Calculated properties

We ran r2SCAN+rVV10 on Bi$_{2}$MnRa in I4/mmm and found that its mean Bader basin volume (Ra) is 33.6 Å³, its mean Bader basin volume (Mn) is 17.8 Å³ and its mean Bader basin volume (Bi) is 42.5 Å³.
We ran r2SCAN+rVV10 on PtTe$_{3}$Y$_{4}$ in Cmmm and found that its mean Bader basin volume (Y) is 16.5 Å³, its mean Bader basin volume (Pt) is 37.7 Å³ and its mean Bader basin volume (Te) is 40.8 Å³.
When GeSr$_{3}$Te$_{4}$ in Pmn2$_{1}$ is calculated with r2SCAN+rVV10, the mean Bader basin volume (Sr) is 20.5 Å³, the mean Bader basin volume (Ge) is 24.7 Å³ and the mean Bader basin volume (Te) is 49.8 Å³.
When Ag2PdCl6 in Pnnm is calculated with r2SCAN, the mean Bader basin volume (Ag) is 18.9 Å³, the mean Bader basin volume (Pd) is 13.0 Å³ and the mean Bader basin volume (Cl) is 27.3 Å³.
We ran r2SCAN+rVV10 on S$_{3}$SeTi$_{2}$ in R$\bar{3}$m and found that its mean Bader basin volume (Ti) is 8.8 Å³, its mean Bader basin volume (Se) is 28.7 Å³ and its mean Bader basin volume (S) is 25.8 Å³.
We ran r2SCAN on lithium chromate (Li$_{2}$CrO$_{4}$) in R$\bar{3}$ and found that its mean Bader basin volume (Li) is 3.1 Å³, its mean Bader basin volume (Cr) is 7.1 Å³ and its mean Bader basin volume (O) is 17.7 Å³.
We ran r2SCAN on CoSc$_{2}$Sn$_{6}$ in Cmmm and found that its mean Bader basin volume (Sc) is 13.1 Å³, its mean Bader basin volume (Co) is 14.5 Å³ and its mean Bader basin volume (Sn) is 26.7 Å³.
We ran r2SCAN on La2Rh4GaSb3 in P-4m2 and found that its mean Bader basin volume (La) is 22.0 Å³, its mean Bader basin volume (Rh) is 21.0 Å³, its mean Bader basin volume (Ga) is 15.7 Å³ and its mean Bader basin volume (Sb) is 22.0 Å³.
When CaNb$_{2}$O$_{8}$Pa in I$\bar{4}$ is calculated with r2SCAN, the mean Bader basin volume (Ca) is 11.2 Å³, the mean Bader basin volume (Pa) is 16.1 Å³, the mean Bader basin volume (Nb) is 9.9 Å³ and the mean Bader basin volume (O) is 13.4 Å³.
When Gd$_{2}$NaO$_{6}$Ta in P2$_{1}$/c is calculated with r2SCAN, the mean Bader basin volume (Na) is 7.4 Å³, the mean Bader basin volume (Gd) is 14.7 Å³, the mean Bader basin volume (Ta) is 8.8 Å³ and the mean Bader basin volume (O) is 14.0 Å³.
We ran r2SCAN+rVV10 on C$_{6}$H$_{7}$Br$_{2}$N in P2$_{1}$/c and found that its mean Bader basin volume (C) is 10.0 Å³, its mean Bader basin volume (H) is 5.4 Å³, its mean Bader basin volume (N) is 14.1 Å³ and its mean Bader basin volume (Br) is 39.4 Å³.
We ran r2SCAN on AlLaNiPd in R3m and found that its mean Bader basin volume (La) is 22.8 Å³, its mean Bader basin volume (Ni) is 20.3 Å³, its mean Bader basin volume (Pd) is 25.1 Å³ and its mean Bader basin volume (Al) is 10.7 Å³.
When Br$_{9}$CaMn$_{2}$Rb$_{3}$ in P$\bar{3}$m1 is calculated with r2SCAN+U+rVV10, the mean Bader basin volume (Rb) is 30.8 Å³, the mean Bader basin volume (Ca) is 13.0 Å³, the mean Bader basin volume (Mn) is 11.9 Å³ and the mean Bader basin volume (Br) is 38.8 Å³.
We ran r2SCAN+U+rVV10 on Br$_{8}$Hg$_{2}$V$_{3}$ in C2/m and found that its mean Bader basin volume (Hg) is 43.0 Å³, its mean Bader basin volume (V) is 10.8 Å³ and its mean Bader basin volume (Br) is 33.1 Å³.
We ran r2SCAN on Ag$_{5}$La$_{6}$Ru in Cmmm and found that its mean Bader basin volume (La) is 24.1 Å³, its mean Bader basin volume (Ru) is 29.6 Å³ and its mean Bader basin volume (Ag) is 29.2 Å³.
When K2U3Te4O18 in P-1 is calculated with r2SCAN, the mean Bader basin volume (K) is 19.4 Å³, the mean Bader basin volume (U) is 14.4 Å³, the mean Bader basin volume (Te) is 18.4 Å³ and the mean Bader basin volume (O) is 15.4 Å³.
We ran r2SCAN on Ca$_{2}$In$_{4}$MgZn$_{3}$ in P$\bar{4}$m2 and found that its mean Bader basin volume (Ca) is 15.9 Å³, its mean Bader basin volume (Mg) is 7.8 Å³, its mean Bader basin volume (Zn) is 22.7 Å³ and its mean Bader basin volume (In) is 31.3 Å³.
We ran r2SCAN on CrPt$_{2}$Rh in P4/mmm and found that its mean Bader basin volume (Cr) is 9.4 Å³, its mean Bader basin volume (Rh) is 14.4 Å³ and its mean Bader basin volume (Pt) is 16.7 Å³.
We ran r2SCAN on IrO$_{7}$Sr$_{3}$Ti in I4mm and found that its mean Bader basin volume (Sr) is 16.1 Å³, its mean Bader basin volume (Ti) is 6.7 Å³, its mean Bader basin volume (Ir) is 11.4 Å³ and its mean Bader basin volume (O) is 12.9 Å³.
We ran r2SCAN on ClO$_{4}$SSc in P4/nmm and found that its mean Bader basin volume (Sc) is 8.8 Å³, its mean Bader basin volume (S) is 3.2 Å³, its mean Bader basin volume (Cl) is 30.6 Å³ and its mean Bader basin volume (O) is 16.0 Å³.
When O$_{6}$RhSc$_{3}$ in R$\bar{3}$ is calculated with r2SCAN, the mean Bader basin volume (Sc) is 8.6 Å³, the mean Bader basin volume (Rh) is 12.2 Å³ and the mean Bader basin volume (O) is 13.0 Å³.
When La3RhPd2Sn3 in P-62m is calculated with r2SCAN, the mean Bader basin volume (La) is 22.1 Å³, the mean Bader basin volume (Rh) is 21.5 Å³, the mean Bader basin volume (Pd) is 24.9 Å³ and the mean Bader basin volume (Sn) is 25.2 Å³.
We ran r2SCAN on Lu11Y5O24 in C2 and found that its mean Bader basin volume (Lu) is 12.4 Å³, its mean Bader basin volume (Y) is 12.7 Å³ and its mean Bader basin volume (O) is 15.4 Å³.
We ran r2SCAN on CuInRhSr in R3m and found that its mean Bader basin volume (Sr) is 21.5 Å³, its mean Bader basin volume (Rh) is 27.3 Å³, its mean Bader basin volume (Cu) is 19.9 Å³ and its mean Bader basin volume (In) is 25.2 Å³.